Calculations on N on Te's site in Cu2BeSiTe4 [I-42m] with DD-RSH-CAM yield a (0/−) level relative to the valence band maximum of 0.04 eV and a (0/−) level's depth below the conduction band minimum of 0.91 eV.